Simulation summary

Within r2SCAN+D3(BJ), MgNbVO2F8 (Cm, no. 8) (+2.4% uniaxial strain along [100]) (remark: without LO-TO splitting) is found to have a top optical phonon of 1122 cm⁻¹.
Within SevenNet-l3i5 (machine-learned potential), Ca2Zr2PbGeO10 (P1, no. 1) is found to have a shear modulus (Hill average) of 45.43 GPa, a Young's modulus (Hill average) of 118.8 GPa, a highest zone-centre vibration of the computed cell of 762.2 cm⁻¹, a Poisson's ratio (Hill average) of 0.307, a longitudinal speed of sound in a polycrystal of 5.631 km/s and a transverse speed of sound in a polycrystal of 2.971 km/s.
Within PET-MAD-S 1.6 (machine-learned potential), AgBiF4 (I41/amd, no. 141) is found to have a bulk modulus of 82 GPa.
ZnLaPtAu (R3m) was studied in r2SCAN meta-GGA, where its volume equals 21.5 Å³ per atom.
Within rSCAN, Ti3TaNb2W3Al3 (Cmm2, no. 35) (remark: doubtful: it includes the strain energy of another functional's geometry) is found to have an energy of mixing from TiNbWAl and TiTaWAl in the P4mm structure of 0.589 meV/atom.
Al4N3P (Pm, no. 6) was studied in TASK, where its hole mass (harmonic mean over directions) equals 0.395 m_e.
AgHg2InSe2S2 (Fmm2, no. 42) was studied in MACE-MPA-0+D3(BJ) (machine-learned potential), where its shear modulus (Hill average) equals 9.47 GPa, its Young's modulus (Hill average) equals 26.71 GPa, its highest zone-centre vibration of the computed cell equals 279.6 cm⁻¹, its energy of mixing from AgHg2InS4 and AgHg2InSe4 in the I-42m structure equals 4.233 meV/atom, its Poisson's ratio (Hill average) equals 0.411 and its longitudinal speed of sound in a polycrystal equals 3.100 km/s.
Pd4GeSi (P4/mmm, no. 123) was studied in DFT (PBEsol) (remark: without LO-TO splitting), where its top optical phonon equals 367 cm⁻¹.